Computed values

clean Si(111)-2×2 with adatoms, band of the bend of SiH bonded to four Si (2 modes per cell) at the reacting site after the step Si2H6(g) → Si2H5* + H* (at an adatom and the nearest rest atom (bare Si and bare Si)), 1.5 nm² cell / r²SCAN+rVV10 (remark: not checked against measurements; this method's intensities are noisy on Si and Ge, and weak ones by twofold or more; the product may have lower forms) / IR intensity per cell with the field normal to the surface: 0.1 km/mol
hydroxylated α-cristobalite SiO2(101) (single silanols, 4.9 OH/nm²), band of the torsion of CH3 bonded to N (3 modes per cell) at the reacting site after the step O-H* + HfCp(NMe2)3 → O-Hf(C5H5)(NMe2)2* + HNMe2, 1.6 nm² per periodic cell / r²SCAN+rVV10 (remark: not checked against measurements; the product may have lower forms; less sure, as it couples to atoms that were held) / IR intensity per cell with the field normal to the surface: 7.4 km/mol
bare AlN(10-10), band of the umbrella of CH3 bonded to N (mixed with the antisymmetric deformation of CH3 bonded to N; antisymmetric deformation of CH3 bonded to Si; the higher in wavenumber of 2 such; one mode per cell) at the reacting site after the step SiMe3(NMe2) → SiMe3* + NMe2*, 0.9 nm² per periodic cell / DFT-PBEsol (remark: not checked against measurements; the product may have lower forms; rough, from few k-points) / total in-plane IR intensity per cell (both components added): 2.2 km/mol
β-Si3N4(0001) (NH2: 6.0 nm⁻², NH: 6.0 nm⁻²), band of the N-Si stretch of SiH3 bonded to N (mixed with the Si-N stretch of NH bonded to two Si; one mode per cell) at the reacting site after the step N-H* + SiH3(NiPr2) → N-SiH3* + HNiPr2, 1.5 nm² per periodic cell / DFT-PBEsol (remark: not checked against measurements; the product may have lower forms; rough, from few k-points) / total in-plane IR intensity per cell (both components added): 34 km/mol
hydroxylated (0001) surface of α-Al2O3 at a bridging OH coverage of 15.3 nm⁻², band of the O-H stretch of hydrogen-bonded OH bonded to two Al (the highest in wavenumber of 4 such; one mode per cell) at the reacting site before the step O-H* + O-MoF5* → (O)2MoF4* + HF (earlier: MoF6 binds at O-H and loses F as HF), 1.4 nm² per periodic cell / DFT-PBEsol (remark: not checked against measurements; rough, from few k-points) / total in-plane IR intensity per cell (both components added): 90 km/mol
hydroxyl-terminated monoclinic HfO2(-111) with 2.3 terminal and 2.3 bridged OH per nm², band of the bend of CH bonded to two C (mixed with the skeletal bend at CH bonded to two C; skeletal bend at C bonded to two C and N; the 9th highest in wavenumber of 9 such; one mode per cell) at the reacting site after the step OH* + aniline → NHPh* + H2O, 1.3 nm² per periodic cell / rev-vdW-DF2 (remark: not checked against measurements; the product may have lower forms) / IR intensity per cell with the field normal to the surface: 3.9 km/mol
Si0.5Ge0.5(100), with OH on each dimer's Si and H on its Ge, on alternate sides of the row, band of the Ge-H stretch of GeH bonded to two Ge and Si (mixed with the Ge-H stretch of GeH bonded to Ge and two Si; one mode per cell), 1.2 nm² per periodic cell / DFT-PBEsol (remark: not checked against measurements; one random arrangement of the alloy; rough, from few k-points) / total in-plane IR intensity per cell (both components added): 42 km/mol